Simulation summary

| Compound | Case | Functional | Remark | Result |
|---|---|---|---|---|
| clean (-111) surface of monoclinic HfO2 | ordered monolayer of the carboxylic acid C5H10O2 (R-COOH → RCOO* + H*, R = butyl, H* on a surface anion) | rev-vdW-DF2 | this kind of calculation missed its lab check | packing density with the lowest energy per molecule (out of 2.29 and 4.58) 2.29 molecules/nm² |
| free-standing β-Ga2O3 (010) slab (C2/m phase) with 5 cation layers | indices based on a 12.2 × 3.0 × 5.8 Å unit cell, bare surfaces | r2SCAN+rVV10 | not checked against measurements; it may have no barrier to the lower form; only metastable | spacing between cation layers 1 and 2 (counted from the face with the higher vacuum level) 1.673 Å; spacing between cation layers 2 and 3 (counted from the face with the higher vacuum level) 1.395 Å; spacing between cation layers 3 and 4 (counted from the face with the higher vacuum level) 1.733 Å; spacing between cation layers 4 and 5 (counted from the face with the higher vacuum level) 1.094 Å |
| cyclo[CH2CH2CH2CH2CH2CH2] in the adsorbed state on the (210) facet of TiSi terminated by silicon (Miller indices for b < c < a) | - | r2SCAN+rVV10//rev-vdW-DF2 | the same calculation in rev-vdW-DF2 missed its lab check on binding energies | harmonic free energy of adsorption at 10 Pa (200 °C) 0.52 eV; harmonic free energy of adsorption at 10 Pa (300 °C) 0.75 eV; harmonic free energy of adsorption at 10 Pa (400 °C) 0.97 eV |
| aqueous conversion of [Au(C2H4NO2)(H2O)] (linear, singlet, ligand bound by 1 amine N) to [Au(C2H5NO2)(OH)] (linear, singlet, ligand bound by 1 amine N, protonated at carboxyl O) | balanced by liquid water; ligand, in any protonation state: glycinate | r2SCAN-D4/SMD//B3LYP-D4 with no outer waters | not checked against measurements | standard Gibbs energy change at 25 °C -5.9 kJ/mol |
| otherwise H-covered 4H-SiC(11-20) | reaction H(g) + CH3* → CH2* + H2(g) (abstraction by a radical) at a surface Si atom, a neighbouring C bears H, 1.07 nm² cell | r2SCAN+rVV10 | - | zero-point correction to the adsorption energy before reaction 0.00 eV; zero-point correction to the reaction energy (from the separated reactants to the separated products) -0.09 eV |
| aqueous cleavage of the Si-O bond of Si(OSi(OH)3)2(OH)-OSi(OH)3 (a cluster model of SiO2) by HF2⁻ | plus 3 explicit H2O, etchant conc. 1 M, proceeding associatively on a path other than the lowest found | ωB97M-V/SMD//B3LYP-D4 | this method missed its lab check | Gibbs energy barrier at 25 °C (largest rise from the reactants or any minimum reached first) 52.1 kJ/mol |
| the gas-phase insertion SiHCl3 + SiH2 → SiH3SiCl3 | - | CCSD(T)//ωB97X-D3(BJ) | - | reaction enthalpy at 298 K -224.6 kJ/mol |
| SiO2 on the polar faces of 4H-SiC | O atom (bonded to 1 C at 1.47 Å and 1 Si at 1.64 Å with an angle of 115°; bonded to the added C; 0.8 Å into the amorphous SiO2 from the interface at the Si face (0001) of 4H-SiC) at interstitial C (charge 0; 1.0 Å into the amorphous SiO2 from the interface at the Si face (0001) of 4H-SiC) in a stack | HSE06 | one small model of the interface; a bond of the stack has broken | intrinsic-atomic-orbital (IAO) charge of O (ground state) -0.66 e |